amorphous MoO3 with 4.1 OH per nm² (a model of molybdenum's native oxide), RuO4 adsorbed, 1.46 nm² cell / r2SCAN+rVV10 (remark: one patch of a glass that a learned potential made) / shortest adsorbate–surface O–Mo distance (O of the adsorbate, Mo of the surface): 2.93 Å / adsorbate net charge from Bader analysis: -0.01 e
pristine Mo(110), H2O adsorbed on a full inhibitor layer of acetylacetone (enol) (bound by Hacac → C5H7O2* + ½ H2; 3.3 per nm²), 1.54 nm² surface unit cell / r2SCAN+rVV10 (remark: includes a rearrangement of the surface; the reference surface relaxed to a lower form) / shortest adsorbate–surface O–Mo distance (O of the adsorbate, Mo of the surface): 2.23 Å / shortest adsorbate–surface H–O distance (H of the adsorbate, O of the surface): 1.57 Å / adsorption-induced elongation of the molecule's longest-stretched O-H bond: 4 % / adsorbate net charge from Bader analysis: 0.01 e